Relaxed structures from a DFT study of Ge on P's site at the B core of the 30° Shockley partial in BP (F-43m)

They can include metastable forms and reference structures, such as a clean host or a free molecule. Learned potentials proposed many of the starting structures, and made any amorphous part.

The defect in the dipole's cell (B288GeP287, net moment 1 μB), relaxed in r2SCAN:
576
Lattice="17.1489 -15.7539 0.7958 16.2748 15.7539 -0.6512 0 0 12.8304" pbc="T T T"
B 10.004 5.543 -0.21
P 10.006 7.529 -0.242
B 11.876 8.187 -0.153
B 22.994 8.187 -0.198
P 13.769 4.908 -0.102
P 19.334 4.909 -0.085
B 15.623 5.56 -0.082
B 21.172 5.57 -0.127
P 15.606 7.525 -0.094
P 21.155 7.524 -0.137
B 17.46 8.175 -0.091
P 17.466 10.139 -0.069
P 11.892 10.165 -0.136
B 13.769 10.806 -0.074
B 19.317 10.789 -0.087
P 17.542 2.288 -0.016
B 13.816 2.943 -0.049
B 19.376 2.948 -0.042
P 13.827 12.773 -0.007
P 19.343 12.752 -0.035
B 15.696 13.43 0.016
P 10.333 -0.368 0.144
P 15.79 -0.334 0.084
B 12.125 0.313 0.074
B 17.618 0.324 0.064
B 10.366 -2.345 0.241
B 21.456 -2.283 0.217
P 23.419 -5.549 0.361
B 8.578 -5.028 0.377
B 25.288 -4.866 0.448
P 8.579 -3.117 0.373
P 25.292 -2.858 0.402
P 6.719 -5.631 0.467
B 4.906 -2.35 0.572
B 27.214 -2.249 0.727
P 4.958 -0.354 0.704
B 3.176 0.331 0.787
P 32.969 -0.337 0.927
B 31.155 0.337 0.971
P 3.364 2.309 0.958
B 5.264 2.951 1.032
P 27.372 -0.279 1.085
P 5.304 4.922 1.102
B 27.602 3.026 1.228
P 27.62 4.966 1.257
B 7.187 5.551 1.257
B 9.069 8.211 1.325
P 9.143 2.239 1.43
P 25.771 2.396 1.409
P 10.962 4.898 1.426
B 23.935 5.607 1.372
P 23.923 7.547 1.379
B 11.001 2.927 1.49
B 22.14 2.967 1.503
P 16.558 4.906 1.531
P 22.105 4.926 1.463
B 12.823 5.56 1.483
B 18.404 5.56 1.519
P 12.812 7.532 1.466
P 18.385 7.52 1.508
B 14.676 8.18 1.507
B 20.231 8.172 1.479
P 14.688 10.148 1.53
P 20.231 10.127 1.497
B 16.551 10.799 1.546
P 7.673 -0.543 1.597
B 20.402 0.332 1.64
P 14.761 2.286 1.58
P 20.316 2.296 1.561
B 16.604 2.943 1.576
P 16.595 12.765 1.606
B 18.45 13.423 1.597
B 16.826 -12.771 1.747
P 13.024 -0.344 1.711
P 18.572 -0.33 1.67
P 24.079 -0.275 1.665
B 9.383 0.29 1.715
B 14.853 0.323 1.679
P 14.97 -13.432 1.754
P 16.868 -10.806 1.806
B 18.729 -10.154 1.824
P 18.745 -8.187 1.848
B 15.035 -7.53 1.843
P 15.02 -5.571 1.832
B 16.864 -4.914 1.822
P 11.287 -2.981 1.847
P 16.819 -2.951 1.775
B 13.11 -2.307 1.787
B 18.66 -2.294 1.774
B 13.187 -10.139 1.853
P 13.191 -8.185 1.871
B 20.607 -7.536 1.889
P 20.6 -5.564 1.871
B 11.319 -4.94 1.885
B 22.462 -4.903 1.931
P 22.43 -2.93 1.86
B 24.283 -2.233 1.93
P 24.352 -8.211 2.031
B 9.498 -7.565 1.967
P 9.49 -5.623 1.973
B 7.649 -2.439 1.964
B 25.766 0.537 1.985
P 26.232 -5.549 2.096
B 5.799 -4.984 2.094
P 5.811 -3.039 2.127
B 28.115 -4.921 2.253
P 28.155 -2.947 2.319
B 6.028 0.294 2.278
B 30.059 -2.313 2.396
P 2.268 -0.343 2.374
B 0.452 0.332 2.42
P 30.246 -0.333 2.559
B 28.467 0.338 2.635
P 6.214 2.259 2.628
P 28.515 2.333 2.776
B 8.13 2.867 2.941
P 8.132 4.87 2.905
B 26.7 5.617 2.882
B 24.841 3.115 2.976
P 24.841 5.015 2.971
B 10.004 5.548 2.994
P 10.003 7.54 2.963
B 23.001 8.18 3.01
P 11.96 2.274 3.141
P 23.057 2.335 3.109
P 13.767 4.906 3.106
P 19.338 4.908 3.121
B 15.622 5.559 3.126
B 21.177 5.57 3.079
P 15.606 7.524 3.113
P 21.157 7.524 3.07
B 11.875 8.19 3.056
B 17.461 8.176 3.117
P 17.47 10.14 3.138
P 11.889 10.169 3.076
B 13.765 10.808 3.136
B 19.323 10.792 3.119
B 23.091 0.355 3.216
P 17.548 2.289 3.19
B 13.811 2.94 3.161
B 19.382 2.947 3.164
P 13.81 12.776 3.201
P 19.36 12.757 3.169
B 15.683 13.43 3.225
P 17.728 -13.437 3.339
P 15.805 -0.333 3.287
P 21.304 -0.317 3.276
B 12.066 0.312 3.303
B 17.636 0.325 3.267
B 14.075 -12.761 3.385
B 19.6 -12.776 3.364
P 14.102 -10.8 3.437
P 19.65 -10.81 3.429
B 15.951 -10.147 3.42
P 15.961 -8.185 3.442
B 17.813 -7.532 3.447
P 17.8 -5.568 3.435
B 14.089 -4.92 3.436
P 14.047 -2.959 3.392
P 19.609 -2.949 3.4
B 15.879 -2.297 3.367
B 21.455 -2.28 3.422
P 10.232 -0.375 3.374
B 21.524 -10.166 3.489
P 10.427 -8.201 3.547
P 21.545 -8.19 3.509
B 12.266 -7.536 3.487
P 12.253 -5.583 3.478
B 19.653 -4.914 3.456
B 10.351 -2.331 3.453
B 23.416 -7.538 3.601
P 23.42 -5.549 3.569
B 8.553 -4.963 3.59
P 8.54 -3.002 3.589
P 25.307 -2.873 3.605
P 6.717 -5.626 3.676
B 25.294 -4.87 3.657
B 4.94 -2.352 3.777
B 27.235 -2.265 3.919
P 5.079 -0.373 3.886
B 25.8 0.532 3.873
B 3.249 0.322 3.966
P 27.478 -0.296 4.188
P 32.945 -0.336 4.156
B 31.125 0.335 4.204
P 3.377 2.303 4.157
B 5.271 2.942 4.229
P 5.309 4.918 4.304
B 27.616 3.029 4.406
P 25.794 2.39 4.475
P 27.625 4.968 4.456
B 7.189 5.549 4.462
B 9.067 8.213 4.535
P 9.117 2.229 4.646
P 10.956 4.893 4.632
B 23.933 5.609 4.605
P 23.923 7.548 4.603
B 10.989 2.918 4.698
B 22.134 2.973 4.717
P 16.559 4.906 4.737
P 22.102 4.929 4.678
B 12.82 5.557 4.691
B 18.404 5.559 4.725
P 12.811 7.53 4.673
P 18.385 7.519 4.715
B 14.676 8.179 4.713
B 20.229 8.17 4.687
P 14.689 10.147 4.736
P 20.228 10.124 4.707
P 24.18 -0.267 4.759
P 14.764 2.287 4.784
P 20.312 2.297 4.776
B 16.606 2.943 4.782
B 16.552 10.799 4.752
P 16.597 12.764 4.806
B 18.456 13.423 4.796
P 13.041 -0.343 4.9
P 18.562 -0.33 4.893
B 14.864 0.323 4.874
B 20.385 0.333 4.869
P 14.963 -13.433 4.968
B 16.821 -12.77 4.959
P 16.866 -10.806 5.015
B 18.727 -10.152 5.033
P 15.019 -5.57 5.041
B 16.863 -4.914 5.03
P 11.291 -2.981 5.047
P 16.817 -2.951 4.982
B 13.114 -2.307 4.99
B 18.655 -2.294 4.98
B 9.274 0.278 4.984
B 13.189 -10.137 5.058
P 13.192 -8.184 5.078
P 18.745 -8.185 5.056
B 15.035 -7.529 5.051
B 20.608 -7.533 5.097
P 20.603 -5.56 5.079
B 11.321 -4.94 5.087
B 22.467 -4.896 5.137
P 22.439 -2.919 5.064
B 24.306 -2.224 5.106
P 24.352 -8.211 5.238
B 9.498 -7.565 5.164
P 9.492 -5.625 5.162
P 26.227 -5.545 5.312
B 5.793 -4.988 5.307
B 7.623 -2.432 5.261
P 5.798 -3.047 5.353
B 28.108 -4.915 5.469
P 28.143 -2.937 5.541
B 30.042 -2.307 5.611
P 2.297 -0.344 5.559
B 0.479 0.332 5.608
B 5.913 0.312 5.551
P 7.613 -0.539 5.664
P 30.16 -0.323 5.795
P 6.189 2.271 5.85
B 28.315 0.361 5.875
P 28.47 2.338 5.989
P 8.127 4.872 6.114
B 26.704 5.607 6.087
B 8.12 2.875 6.153
B 24.901 2.963 6.175
P 24.873 4.934 6.173
B 10.003 5.545 6.2
P 10.005 7.532 6.168
B 22.994 8.187 6.218
P 11.969 2.276 6.344
P 23.078 2.322 6.305
P 13.769 4.908 6.313
P 19.334 4.909 6.33
B 15.623 5.56 6.333
B 21.172 5.571 6.288
P 15.606 7.525 6.321
P 21.155 7.524 6.279
B 11.875 8.188 6.262
B 17.46 8.175 6.324
P 17.466 10.139 6.346
P 11.889 10.167 6.284
B 13.767 10.807 6.341
B 19.317 10.789 6.328
B 23.217 0.374 6.391
P 17.543 2.288 6.399
B 13.816 2.943 6.366
B 19.376 2.949 6.373
P 13.821 12.774 6.4
P 19.342 12.752 6.38
B 15.694 13.43 6.425
P 17.737 -13.438 6.542
P 15.79 -0.334 6.499
P 21.372 -0.317 6.463
B 12.125 0.313 6.489
B 17.619 0.324 6.479
B 14.053 -12.767 6.595
B 19.607 -12.778 6.566
P 14.095 -10.803 6.646
P 19.653 -10.812 6.633
B 15.947 -10.15 6.628
P 15.96 -8.186 6.65
P 17.802 -5.567 6.642
B 14.086 -4.919 6.644
P 14.044 -2.958 6.601
P 19.609 -2.945 6.6
B 15.877 -2.297 6.576
B 21.452 -2.282 6.62
P 10.333 -0.368 6.56
B 21.526 -10.169 6.694
P 21.545 -8.191 6.716
B 12.263 -7.538 6.694
B 17.813 -7.532 6.655
P 12.248 -5.583 6.686
B 19.656 -4.911 6.662
B 10.366 -2.345 6.657
P 10.422 -8.199 6.754
B 23.416 -7.538 6.808
P 23.418 -5.547 6.778
B 8.578 -5.028 6.792
P 8.579 -3.117 6.788
P 25.284 -2.851 6.816
P 6.719 -5.631 6.883
B 25.286 -4.86 6.874
B 4.906 -2.35 6.987
P 4.957 -0.354 7.119
B 27.208 -2.251 7.151
B 3.176 0.331 7.202
P 32.968 -0.337 7.34
B 31.153 0.337 7.384
P 3.363 2.309 7.373
B 5.263 2.95 7.447
P 27.368 -0.282 7.507
P 5.303 4.92 7.517
B 27.6 3.027 7.642
P 27.62 4.967 7.671
B 7.186 5.55 7.671
B 9.071 8.203 7.735
P 9.143 2.239 7.845
P 25.77 2.394 7.824
P 10.961 4.9 7.839
B 23.935 5.607 7.788
P 23.924 7.547 7.794
B 11.001 2.928 7.904
B 22.141 2.967 7.917
P 16.559 4.905 7.946
P 22.105 4.926 7.879
B 12.823 5.561 7.898
B 18.404 5.56 7.935
P 12.812 7.532 7.881
P 18.385 7.52 7.924
B 14.676 8.181 7.921
B 20.231 8.172 7.895
P 14.688 10.149 7.945
P 20.231 10.127 7.912
P 7.673 -0.543 8.013
P 14.761 2.286 7.995
P 20.316 2.297 7.977
B 16.604 2.943 7.992
B 16.55 10.8 7.961
P 16.591 12.766 8.018
B 18.448 13.423 8.01
P 13.024 -0.344 8.126
P 18.574 -0.33 8.086
P 24.066 -0.261 8.058
B 9.383 0.29 8.13
B 14.854 0.323 8.095
B 20.403 0.334 8.054
P 14.97 -13.432 8.168
B 16.825 -12.771 8.161
P 16.868 -10.807 8.221
B 18.728 -10.154 8.238
P 15.02 -5.57 8.247
B 16.865 -4.914 8.237
P 16.822 -2.951 8.19
B 13.111 -2.307 8.203
B 18.664 -2.293 8.186
B 13.187 -10.139 8.268
P 13.191 -8.185 8.286
P 18.745 -8.187 8.262
B 15.035 -7.53 8.258
B 20.607 -7.536 8.304
P 20.604 -5.563 8.287
B 11.319 -4.94 8.301
B 22.465 -4.899 8.348
P 11.288 -2.981 8.262
P 22.42 -2.921 8.258
B 24.231 -2.192 8.285
P 24.351 -8.213 8.446
B 9.498 -7.564 8.382
P 9.49 -5.623 8.389
B 7.649 -2.439 8.379
B 25.76 0.534 8.401
P 26.228 -5.561 8.519
B 5.798 -4.984 8.509
P 5.81 -3.039 8.542
B 28.111 -4.918 8.677
P 28.164 -2.942 8.744
B 6.028 0.294 8.693
B 30.068 -2.312 8.805
P 2.267 -0.343 8.789
B 0.451 0.331 8.834
P 30.248 -0.332 8.973
B 28.471 0.35 9.049
P 6.213 2.258 9.043
P 28.518 2.339 9.189
P 8.131 4.869 9.32
B 26.7 5.616 9.297
B 8.13 2.866 9.357
B 24.841 3.113 9.392
P 24.842 5.013 9.386
B 10.005 5.547 9.409
P 10.004 7.537 9.379
B 23.001 8.179 9.426
P 23.057 2.334 9.525
P 13.766 4.906 9.521
P 19.339 4.908 9.537
B 15.621 5.56 9.541
B 21.178 5.569 9.495
P 15.606 7.525 9.528
P 21.158 7.524 9.486
B 11.875 8.189 9.471
B 17.461 8.176 9.532
P 11.89 10.168 9.492
B 19.323 10.792 9.534
B 23.091 0.355 9.631
P 11.959 2.275 9.556
P 17.548 2.288 9.606
B 13.811 2.94 9.576
B 19.383 2.947 9.58
P 17.469 10.141 9.553
B 13.766 10.808 9.552
P 13.812 12.776 9.617
P 19.358 12.757 9.584
B 15.684 13.43 9.64
P 15.806 -0.333 9.703
P 21.304 -0.316 9.692
B 12.066 0.313 9.718
B 17.637 0.325 9.682
P 17.726 -13.439 9.754
B 14.077 -12.758 9.799
B 19.598 -12.778 9.779
P 19.648 -10.814 9.843
B 15.952 -10.146 9.835
P 17.802 -5.567 9.85
P 14.049 -2.959 9.808
P 19.614 -2.948 9.816
B 15.882 -2.297 9.782
B 21.459 -2.277 9.834
P 10.232 -0.375 9.79
P 14.104 -10.798 9.852
B 21.519 -10.172 9.904
P 15.962 -8.184 9.857
P 21.54 -8.199 9.924
B 12.266 -7.536 9.902
B 17.814 -7.531 9.862
P 12.253 -5.583 9.893
B 14.09 -4.919 9.851
B 19.655 -4.913 9.871
B 10.351 -2.331 9.868
P 10.427 -8.201 9.962
B 23.403 -7.55 10.016
P 23.423 -5.568 9.984
B 8.553 -4.963 10.006
P 8.54 -3.002 10.004
Ge 25.336 -2.865 9.977
P 6.717 -5.626 10.091
B 25.284 -4.946 10.088
B 4.939 -2.352 10.192
P 5.078 -0.373 10.301
B 25.809 0.527 10.287
B 27.312 -2.229 10.365
B 3.248 0.321 10.381
P 27.501 -0.283 10.609
P 32.945 -0.337 10.571
B 31.126 0.336 10.619
P 3.376 2.302 10.572
B 5.27 2.941 10.644
P 5.308 4.916 10.72
B 27.618 3.031 10.822
P 25.796 2.388 10.891
P 27.626 4.969 10.871
B 7.188 5.547 10.878
P 10.956 4.894 11.049
B 23.934 5.608 11.021
P 23.924 7.548 11.018
B 9.072 8.201 10.96
P 9.117 2.23 11.062
B 10.989 2.919 11.114
B 22.137 2.968 11.135
P 22.103 4.927 11.095
B 12.821 5.557 11.106
B 18.404 5.559 11.141
P 12.811 7.529 11.088
P 18.385 7.519 11.13
B 14.676 8.179 11.128
B 20.229 8.17 11.102
P 20.228 10.124 11.122
P 24.186 -0.271 11.172
P 14.764 2.287 11.2
P 20.313 2.296 11.193
B 16.606 2.943 11.197
P 16.559 4.906 11.152
P 14.69 10.147 11.151
B 16.553 10.798 11.167
P 16.597 12.764 11.223
B 18.455 13.423 11.213
P 13.041 -0.342 11.315
P 18.564 -0.33 11.31
B 14.864 0.323 11.289
B 20.387 0.332 11.284
P 14.963 -13.432 11.384
B 16.821 -12.77 11.375
P 16.866 -10.806 11.43
B 18.727 -10.153 11.448
B 16.864 -4.914 11.445
P 16.82 -2.951 11.399
B 13.114 -2.307 11.404
B 18.66 -2.294 11.397
B 9.274 0.279 11.399
B 13.19 -10.136 11.473
P 13.192 -8.184 11.493
P 18.745 -8.185 11.471
B 15.036 -7.529 11.466
B 20.608 -7.534 11.512
P 15.02 -5.57 11.456
P 20.605 -5.56 11.494
B 11.321 -4.94 11.502
P 11.291 -2.982 11.462
P 22.445 -2.918 11.483
B 9.498 -7.566 11.579
P 9.492 -5.625 11.577
B 22.47 -4.899 11.552
B 24.259 -2.19 11.616
P 24.352 -8.215 11.653
P 26.228 -5.566 11.72
B 5.793 -4.988 11.722
B 7.623 -2.432 11.676
P 5.797 -3.047 11.768
B 28.108 -4.916 11.881
P 28.168 -2.934 11.957
B 30.056 -2.31 12.04
P 2.296 -0.344 11.974
B 0.479 0.332 12.024
B 5.913 0.312 11.967
P 7.613 -0.539 12.079
P 30.165 -0.322 12.213
B 28.325 0.373 12.289
P 6.189 2.27 12.265
P 28.475 2.345 12.405
P 8.127 4.872 12.531
B 26.705 5.606 12.503
B 8.12 2.875 12.569
B 24.903 2.962 12.59
P 24.873 4.934 12.589
P 23.082 2.317 12.726
B 23.221 0.361 12.818
P 11.969 2.276 12.759
P 21.375 -0.32 12.879
P 17.736 -13.438 12.958
B 14.056 -12.764 13.011
B 19.607 -12.779 12.982
P 19.653 -10.812 13.048
B 15.948 -10.149 13.044
P 14.044 -2.958 13.016
P 19.611 -2.947 13.023
B 15.877 -2.297 12.991
P 14.096 -10.802 13.061
B 21.526 -10.17 13.11
P 15.96 -8.185 13.065
P 21.545 -8.192 13.131
B 12.264 -7.538 13.109
B 17.813 -7.532 13.07
P 12.248 -5.583 13.101
P 17.802 -5.567 13.057
B 14.086 -4.919 13.059
B 19.655 -4.913 13.078
P 10.422 -8.2 13.169
B 23.415 -7.541 13.224
